Calculated properties

wurtzite GaN (P63mc), B on Ga's site next to a vacancy of N, charge +3, Cs symmetry, local vibrational mode: the 5th highest of 9, mostly of atoms other than the defect's B, in a phonon gap | r²SCAN (remark: its lab check passed, but had no case like this) | harmonic ¹⁴N → ¹⁵N isotope shift for an N atom 1.53 Å from the defect B atom -8.6 1/cm
zinc-blende GaAs, S–Si defect pair (S_As–Si_Ga), charge 0, C3v symmetry, local vibrational mode: the 3rd highest of 3 | r²SCAN (remark: may lie within the host's longitudinal optical band) | ²⁸Si→³⁰Si isotope shift of the harmonic frequency for the defect's Si atom -4.4 1/cm
θ-Al₂O₃, Hf–H defect pair (Hf_Al–Hᵢ), charge 0, Cs symmetry, local vibrational mode: the 2nd highest of 3 | r²SCAN | change in harmonic wavenumber upon deuteration at the defect's H site -396.2 1/cm | H/D wavenumber ratio in the harmonic approximation on deuteration of the defect 1.366 | ¹⁶O → ¹⁸O isotope shift of the harmonic frequency for an O atom 2.18 Å from the defect H atom -2.3 1/cm